First-principles data

At the r2SCAN+rVV10 level, Fr2InBr5 [I4mm] shows a nearest neighbours (In–Br) of 2.54 Å and a nearest neighbours (Fr–Br) of 3.80 Å.
According to DFT-r2SCAN, MnPtAu6 [C2/m] has a plasma frequency of 6.13 eV, a rms Fermi velocity of 8.68 ×10⁵ m/s, a resistivity times mean free path of 12.1 ×10⁻¹⁶ Ω m², a lowest plasma frequency of 5.90 eV, a highest plasma frequency of 6.53 eV and a resistivity times mean free path along best axis of 11.0 ×10⁻¹⁶ Ω m².